crystal & space group & system & functional & result \\
\hline
MgSnGe$_{2}$O$_{6}$ & No. 146 & two-dimensional (2D) nanosheet, number of layers: 3 & rVV10 & calculated band gap 2.59 eV \\
Sc$_{2}$Ge(001) surface & No. 129 & 7.4 Å thick & DFT (r2SCAN) & density of states within about 0.2 eV of the Fermi level 0.374 states/eV per atom \\
PbHgZn2Te4 & Pmm2 & - & CAM-B3LYP & calculated widest gap near the Fermi level 3.559 eV; calculated gap between filled and empty levels 3.559 eV \\
HfPTe(010) surface & No. 71 & 11.1 Å thick & DFT (r2SCAN) & mean distance to the nearest neighbour 2.599 Å; distance between the film's outermost nuclei 10.53 Å; shortest distance between two atoms 2.233 Å \\